Simulation summary

Fe5Ir (space group Cmmm, No. 65), compare: elements by BEEF-vdW -> BEEF-vdW formation energy -0.068 eV per atom, formation energy uncertainty from the BEEF-vdW ensemble 0.040 eV per atom